Computed values

When tetragonal BaMg2AgIn in I4mm, tetragonal is calculated with r2SCAN, the N(E) within ~0.4 eV of EF is 0.682 states/eV per atom.

We ran HSE06 on a neutral Au-on-In antisite in CaAu2In in Fm-3m (32-atom cell) and found that its N(E) within ~0.4 eV of EF is 0.309 states/eV per atom.

We ran optPBE-vdW on an Al substitutional on Si (Al_Si) in tetragonal Pt5PbSi in P4/mmm, tetragonal (site fraction 1/4) and found that its N(E) within ~0.4 eV of EF is 0.332 states/eV per atom.

We ran PBEsol on a neutral N vacancy in Ca2NiAuN in P4/mmm (30-atom cell) and found that its N(E) within ~0.4 eV of EF is 0.518 states/eV per atom, its total spin magnetic moment of the cell is 0.015 μ_B and its maximum local spin moment is 0.003 μ_B.

When tetragonal Sc5Se4 in I4/m, tetragonal is calculated with rev-vdW-DF2, the N(E) within ~0.4 eV of EF is 0.851 states/eV per atom.

When orthorhombic Mo12IrNiAl2 in Pmm2, orthorhombic is calculated with HISS (remark: doubtful: the average over energy may be far from the value at the Fermi level itself, and can even change the other way), the N(E) within ~0.4 eV of EF is 0.595 states/eV per atom.

We ran r2SCAN+SOC on a Ge substitutional on Ga (Ge_Ga) (next to 1 Ga, 5 Hf and 3 Zn) in monoclinic Hf3ZnGa3 in C2/m, monoclinic (site fraction 1/18) and found that its N(E) within ~0.4 eV of EF is 0.450 states/eV per atom.

When tetragonal Fe3Co4Pt in I4/mmm, tetragonal is calculated with PBEsol, the N(E) within ~0.4 eV of EF is 0.836 states/eV per atom, the near-EF spin polarization is -47.81 % and the maximum local spin moment is 2.866 μ_B.

We ran r2SCAN-L on ZrPdIn2 in P4/mmm and found that its N(E) within ~0.4 eV of EF is 0.459 states/eV per atom.

We ran HSE06 on a neutral In-on-Ga antisite defect (In_Ga) in tetragonal ordered Hf2In0.5Ga0.5 in P4/mcc, tetragonal (24 atoms per supercell) and found that its N(E) within ~0.4 eV of EF is 0.736 states/eV per atom.

When a neutral N interstitial defect (N_i) in tetragonal Mg3AgIn12 in P4/mmm, tetragonal (32 atoms per supercell) is calculated with r2SCAN, the N(E) within ~0.4 eV of EF is 0.379 states/eV per atom.

We ran r2SCAN on NaCl-type cerium mononitride and found that its N(E) within ~0.4 eV of EF is 1.409 states/eV per atom.

When P substituting for S in Pd3S in Cmcm (25% P) is calculated with PBEsol, the N(E) within ~0.4 eV of EF is 0.594 states/eV per atom.

When a neutral Ga-on-Ti antisite defect (Ga_Ti) in tetragonal TiIr2Ga in P4/mmm, tetragonal (32 atoms per supercell) is calculated with v2-sregTM, the N(E) within ~0.4 eV of EF is 0.373 states/eV per atom.

We ran PBEsol on a neutral Hf vacancy (V_Hf) in tetragonal HfRh2Zn in P4/mmm, tetragonal (32 atoms per supercell) and found that its N(E) within ~0.4 eV of EF is 0.321 states/eV per atom.

When a Zr substitutional on Ti (Zr_Ti) in tetragonal TiPd2 in I4/mmm, tetragonal (site fraction 1/9) is calculated with PBEsol, the N(E) within ~0.4 eV of EF is 0.641 states/eV per atom.

When hexagonal Hf5ZnSb3 in P6_3/mcm, hexagonal is calculated with PBEsol, the N(E) within ~0.4 eV of EF is 0.471 states/eV per atom.

When a Sc substitutional on Zr (Sc_Zr) in cubic ZrNbW4 in F-43m, cubic (site fraction 1/4) is calculated with SCAN, the N(E) within ~0.4 eV of EF is 0.482 states/eV per atom.

We ran PBEsol on SrPd4Ag in F-43m and found that its N(E) within ~0.4 eV of EF is 0.605 states/eV per atom.

We ran HSE06 on a Ga substitutional on Al (Ga_Al) in tetragonal TiAlN2 in I-42d, tetragonal (site fraction 1/8) (remark: doubtful: the cells may differ in a second way, such as a distortion that only some of them made, so their differences needn't come from the stated change) and found that its N(E) within ~0.4 eV of EF is 0.169 states/eV per atom.

We ran optPBE-vdW on a Ga substitutional on Sn (Ga_Sn) in cubic HgSnBi2 in Fm-3m, cubic (site fraction 1/8) and found that its N(E) within ~0.4 eV of EF is 0.619 states/eV per atom.

When a neutral Rh-on-Mg antisite in MgHfRh4Zn2 in P4/mmm (32-atom cell) is calculated with LDA, the N(E) within ~0.4 eV of EF is 0.538 states/eV per atom.

We ran TM on Pd3Te2 in Cmcm and found that its N(E) within ~0.4 eV of EF is 0.559 states/eV per atom.

We ran HISS on trigonal Ta2W3MoN6 in P3m1, trigonal and found that its N(E) within ~0.4 eV of EF is 0.463 states/eV per atom.

When Sb substituting for Sn in Ca3Ir4Sn4 in I-42m (1 in 12) is calculated with HSE06, the N(E) within ~0.4 eV of EF is 0.377 states/eV per atom.

When a neutral Pd vacancy (V_Pd) in cubic CdPd3O4 in Pm-3n, cubic (32 atoms per supercell) is calculated with r2SCAN+rVV10, the N(E) within ~0.4 eV of EF is 0.248 states/eV per atom.

When a Ni substitutional on Al (Ni_Al) (8-fold site) in orthorhombic Pd5Al3 in Pbam, orthorhombic (site fraction 1/12) is calculated with PBEsol, the N(E) within ~0.4 eV of EF is 0.282 states/eV per atom.

When hexagonal ordered Sc5Sb1.5As1.5 in P-62m, hexagonal is calculated with HSE06, the N(E) within ~0.4 eV of EF is 0.587 states/eV per atom.

When a Rh substitutional on Al (Rh_Al) in tetragonal Pt3Al in P4/mbm, tetragonal (site fraction 1/8) is calculated with r2SCAN+SOC, the N(E) within ~0.4 eV of EF is 0.750 states/eV per atom.

We ran PBEsol on a Mn substitutional on Ir (Mn_Ir) in rutile-type iridium dioxide (site fraction 1/8) and found that its N(E) within ~0.4 eV of EF is 0.476 states/eV per atom, its near-EF spin polarization is -0.60 %, its total spin magnetic moment of the cell is 2.097 μ_B and its maximum local spin moment is 2.236 μ_B.

When a Ca substitutional on Sr (Ca_Sr) in rhombohedral SrZrPI in R3m, rhombohedral (site fraction 1/7) is calculated with r2SCAN (remark: doubtful: the average over energy may be far from the value at the Fermi level itself, and can even change the other way), the N(E) within ~0.4 eV of EF is 0.563 states/eV per atom.

We ran LDA on Ag substituting for Cu in UCuAs2 in P4/nmm (1 in 8) and found that its N(E) within ~0.4 eV of EF is 1.646 states/eV per atom, its near-EF spin polarization is 72.62 %, its total spin magnetic moment of the cell is 17.09 μ_B and its maximum local spin moment is 1.861 μ_B.